Crystal; Space group; Functional; Remark; Smallest vertical gap relative to the band gap Eg, both from DD-r2SCANH [eV]
Cu3MoAsSe3; Pma2; DD-r2SCANH with spin-orbit coupling; -; 0.07
Mg2SiO4; Pmma; DD-r2SCANH; -; 0.00
InGaAl2Sb4; I-42m; DD-r2SCANH with spin-orbit coupling; -; 0.14
magnesium mercury cadmium selenide (MgHg2CdSe4); I-42m; DD-r2SCANH with spin-orbit coupling; -; 0.00
O3-NaScO2; -; DD-r2SCANH; -; 0.73
RhTaO4; Cmm2; DD-r2SCANH with spin-orbit coupling; -; 0.03
OsSi2P4; Pc; DD-r2SCANH with spin-orbit coupling; -; 0.35
CsCdHfPSe2; Cmcm; DD-r2SCANH with spin-orbit coupling; -; 0.05
magnesium cadmium oxide (Mg7Cd5O12); P-3m1; DD-r2SCANH with spin-orbit coupling; -; 0.00
CdTi4(AsO4)6; R-3; DD-r2SCANH with spin-orbit coupling; -; 0.00
Li2BaMg2SiTe2; R-3m; DD-r2SCANH with spin-orbit coupling; -; 0.74
SmLuO2I2; P4mm; DD-r2SCANH; 4f levels left out; 0.39
ordered Mg0.25Hg0.75S; P-43m; DD-r2SCANH with spin-orbit coupling; -; 0.00
Ba3TiO5; P4/ncc; DD-r2SCANH with spin-orbit coupling; -; 0.00
AlAsSe; Pm; DD-r2SCANH with spin-orbit coupling; -; 0.00
LiCu5Mg3Zn4Al4Se16; P1; DD-r2SCANH with spin-orbit coupling; -; 0.00
TiGe2O6; P42/mnm; DD-r2SCANH with spin-orbit coupling; -; 0.00
LaBe3H9; C2221; DD-r2SCANH with spin-orbit coupling; -; 0.16
zinc oxide (ZnO); Immm; DD-r2SCANH with spin-orbit coupling; -; 0.18
Ba2AlSbS5; Pnma; DD-r2SCANH with spin-orbit coupling; -; 0.24
InGeSiAs; Cc; DD-r2SCANH with spin-orbit coupling; -; 0.00
Mg5TeSe3S; P1; DD-r2SCANH with spin-orbit coupling; -; 0.00
BeInAlSiP4; I-4; DD-r2SCANH with spin-orbit coupling; -; 0.00
yttrium copper iodide (YCuI4); C2/m; DD-r2SCANH with spin-orbit coupling; -; 0.00
(CO2)(TeF6); Cmmm; DD-r2SCANH with spin-orbit coupling; -; 0.12
CoAlO3; C2/m; DD-r2SCANH; -; 0.17
SiPSe; P21/c; DD-r2SCANH with spin-orbit coupling; -; 0.27
Li6Ag4Cd2In7AsSe4S16; I-4; DD-r2SCANH with spin-orbit coupling; -; 0.19
Ga2Si3O9; P-1; DD-r2SCANH with spin-orbit coupling; -; 0.01
Be2GeSiAs4; Pc; DD-r2SCANH with spin-orbit coupling; -; 0.11
Ge2Sb2O9; C2/c; DD-r2SCANH with spin-orbit coupling; -; 0.05
Ca6Ga2As2Se5; R-3m; DD-r2SCANH with spin-orbit coupling; -; 0.03